First-principles data

Ag2CeS6Sc2 (C2/m, #12) | DFT (r2SCAN) | mean atoms-in-molecules (AIM) charge on Ag: 0.48 e | mean atoms-in-molecules (AIM) charge on Ce: 1.93 e | mean atoms-in-molecules (AIM) charge on Sc: 1.88 e | mean atoms-in-molecules (AIM) charge on S: -1.11 e
GaIn3Ti4 (P4/mmm, #123) | DFT (r2SCAN) | mean atoms-in-molecules (AIM) charge on Ti: 0.89 e | mean atoms-in-molecules (AIM) charge on In: -0.83 e | mean atoms-in-molecules (AIM) charge on Ga: -1.05 e